Simulation summary

At the PBEsol level, tetragonal Cs4KCuO2Te (No. 123) (at the lattice parameters of Cs4KCuO2Se) shows a VRH shear modulus G of 7.94 GPa, a Hill Young's modulus E_H of 21.53 GPa, an elastic tensor component C11 of 43.83 GPa, an elastic tensor component C12 of 10.88 GPa and an elastic tensor component C13 of 15.86 GPa. According to PET-OMat-S (machine-learned potential), hexagonal MnCrP2 (No. 194) has a VRH shear modulus G of 89.76 GPa, a Hill Young's modulus E_H of 225.5 GPa, an elastic tensor component C11 of 196.8 GPa, an elastic tensor component C12 of 87.19 GPa, an elastic tensor component C13 of 146.2 GPa and an elastic tensor component C33 of 340.2 GPa. According to PBEsol, SrZnGe2O6 (R-3) has a VRH shear modulus G of 53.57 GPa, a Hill Young's modulus E_H of 138.6 GPa, an elastic tensor component C11 of 263.4 GPa, an elastic tensor component C12 of 94.07 GPa and an elastic tensor component C13 of 35.57 GPa. According to PET-OMat-S (machine-learned potential), monoclinic Ba2SrPbTe4 (No. 10) has a VRH shear modulus G of 17.33 GPa, a Hill Young's modulus E_H of 43.83 GPa, a Hill-averaged Poisson ratio of 0.264, a polycrystalline P-wave velocity of 3.131 km s⁻¹, a polycrystalline transverse sound velocity of 1.772 km s⁻¹ and an elastic Debye temperature θ_D of 170.7 K.